CsCl-type AlRu, +0.8% strain applied along the [110] axis
functional: DFT (PBEsol)
DOS within ~0.2 eV of E_F: 0.775 states/eV per atom
average electron speed at the Fermi level: 5.666 10⁵ m/s
direction-averaged ω_p: 7.881 eV
direction-averaged resistivity scaling figure of merit (ρ_0λ): 5.500 10⁻¹⁶ Ω m²
total energy per atom referenced to zero strain: 0.822 meV/atom
uniaxial stress σ (positive in tension): 2.437 GPa

GaBAs2 (P-4m2), -2% biaxial strain in the (001) plane
functional: PET-MAD-S 1.6 (machine-learned potential)
cell volume per atom: 17.4 Å3/atom